Simulation summary

With PET-OMat-S (machine-learned potential), we obtain for Ga2AlSbAs2 in Cm a volume of 25.7 Å³ per atom. Calculations on a sheet of Sn3CdO4 (on the lattice of Sn3ZnO4) with HSE06@PBE (remark: doubtful) yield an electron affinity of 3.72 eV. Calculations on Ba2BiTaO6 in R-3 with CHGNet 0.3.0 (machine-learned potential) yield a volume of 16.3 Å³ per atom. With PET-MAD-S 1.6 (machine-learned potential), we obtain for KBiO2 in R-3m (at 10 GPa) (remark: without LO-TO splitting) a top optical phonon of 454 cm⁻¹. Calculations on a free-standing 2D crystal of ordered InTe0.5Se0.5 (+1% uniaxial strain in its plane, at right angles to a shortest lattice vector) with DFT-r2SCAN (remark: doubtful) yield an electron affinity of 4.12 eV. With DFT-PBEsol, we obtain for Cd2ZnS3 in Imm2 a hole mass (harmonic mean over directions) of 0.321 m_e. With DFT-PBE, we obtain for Ag3In3Pb2 in Pmm2 (at 4 GPa) a lattice constant a of 4.594 Å, a lattice constant b of 6.181 Å, a lattice constant c of 6.562 Å, a density of 9.645 g/cm³, a mean distance to the nearest neighbour of 2.957 Å and a mean distance from the Pb site to its 10 nearest neighbours of 3.256 Å. Calculations on WMoS2Se2 in P3m1 (+2% biaxial strain in the (0001) plane) with GFN1-xTB (tight binding) yield a volume of 18.9 Å³ per atom.